r2SCAN+rVV10 run on β-Si3N4(0001) with NH2 and NH coverages of 6.0 and 6.0 nm⁻², etch step (*N)2(*NH)SiF + H2O(g) → (*N)2SiF(OH)···*NH2 (H2O adding across the Si-N back bond (to *NH); biaxially strained by +2%), 1.56 nm² cell (remark: this method missed its lab check on barriers) finished: forward barrier from the adsorbed state = 1.55 eV, transition-state energy relative to the separated reactants = 1.10 eV, E_a,rev = 0.62 eV
HSE06-D3(BJ)//r2SCAN+rVV10 run on a-Al2O3 with a surface OH coverage of 7.2 per nm², reaction O-H* + Mo(PhEt)2 → O-Mo(PhEt)(PhEt·H)* (Mo(PhEt)2 = bis(ethylbenzene)molybdenum) at a full inhibitor layer of acetylacetone (enol) (bound by Hacac + OH* → C5H7O2* + H2O; 3.6 per nm²), less one molecule per cell,, 1.11 nm² cell (remark: not checked against measurements; a lower path may exist; an unconfirmed saddle; crowded by its periodic images; one patch of a glass that a learned potential made; the slab has a lower form) finished: activation energy E_a referenced to the adsorbed state = 3.43 eV